When CrNb2 in I4/mmm is calculated with r2SCAN meta-GGA, the modulus of the chromium nuclear quadrupole coupling e²Qq/h is 0.562 MHz and the highest nuclear quadrupole resonance frequency of chromium is 0.281 MHz.
When CaCo2O10P2 in Fddd is calculated with r2SCAN+U, the modulus of the cobalt nuclear quadrupole coupling e²Qq/h is 131 MHz, the highest nuclear quadrupole resonance frequency of cobalt is 25.9 MHz, the EFG V_zz (P) is 1.77 ×10²¹ V/m² and the electric field gradient asymmetry η at the phosphorus nucleus is 0.52.
We ran r2SCAN+rVV10 on C6H15BrN3NaO3 in P31c and found that its modulus of the oxygen nuclear quadrupole coupling e²Qq/h is 10.2 MHz, its highest nuclear quadrupole resonance frequency of oxygen is 2.72 MHz, its EFG V_zz (N) is -8.88 ×10²¹ V/m², its electric field gradient asymmetry η at the nitrogen nucleus is 0.24, its modulus of the nitrogen nuclear quadrupole coupling e²Qq/h is 4.39 MHz and its highest nuclear quadrupole resonance frequency of nitrogen is 3.55 MHz.
When BaB2TeO6 in R-3 is calculated with r2SCAN meta-GGA, the modulus of the oxygen nuclear quadrupole coupling e²Qq/h is 4.52 MHz and the highest nuclear quadrupole resonance frequency of oxygen is 1.20 MHz.
When PuBa2RbO6 in P21/c is calculated with r2SCAN+U, the modulus of the barium nuclear quadrupole coupling e²Qq/h is 58.0 MHz and the highest nuclear quadrupole resonance frequency of barium is 32.5 MHz.
When LiBaLaSe3 in Cmcm is calculated with r2SCAN+rVV10, the modulus of the barium nuclear quadrupole coupling e²Qq/h is 21.2 MHz, the highest nuclear quadrupole resonance frequency of barium is 11.0 MHz, the EFG V_zz (La) is 3.07 ×10²¹ V/m², the electric field gradient asymmetry η at the lanthanum nucleus is 0.39, the modulus of the lanthanum nuclear quadrupole coupling e²Qq/h is 15.3 MHz and the highest nuclear quadrupole resonance frequency of lanthanum is 3.23 MHz.
When Zn3CuSc in P21/m is calculated with r2SCAN meta-GGA, the modulus of the copper nuclear quadrupole coupling e²Qq/h is 13.8 MHz and the highest nuclear quadrupole resonance frequency of copper is 6.88 MHz.
When TaNb6Ni6 in R-3m is calculated with r2SCAN meta-GGA, the modulus of the nickel nuclear quadrupole coupling e²Qq/h is 3.51 MHz and the highest nuclear quadrupole resonance frequency of nickel is 1.77 MHz.
We ran r2SCAN meta-GGA on Pd2Ca2Sr in C2/c and found that its modulus of the calcium nuclear quadrupole coupling e²Qq/h is 3.17 MHz, its highest nuclear quadrupole resonance frequency of calcium is 0.634 MHz, its EFG V_zz (Pd) is 6.18 ×10²¹ V/m², its electric field gradient asymmetry η at the palladium nucleus is 0.18, its modulus of the palladium nuclear quadrupole coupling e²Qq/h is 98.6 MHz and its highest nuclear quadrupole resonance frequency of palladium is 29.4 MHz.
When Al3PtLu3Si2 in P-62m is calculated with r2SCAN meta-GGA, the modulus of the aluminum nuclear quadrupole coupling e²Qq/h is 5.60 MHz, the highest nuclear quadrupole resonance frequency of aluminum is 1.63 MHz, the EFG V_zz (Si) is -2.99 ×10²¹ V/m² and the electric field gradient asymmetry η at the silicon nucleus is 0.00.
When PdNiTi2 in Pm is calculated with r2SCAN meta-GGA, the modulus of the palladium nuclear quadrupole coupling e²Qq/h is 14.4 MHz and the highest nuclear quadrupole resonance frequency of palladium is 4.02 MHz.
We ran r2SCAN meta-GGA on KVO9S2 in P212121 and found that its modulus of the vanadium nuclear quadrupole coupling e²Qq/h is 3.88 MHz and its highest nuclear quadrupole resonance frequency of vanadium is 0.751 MHz.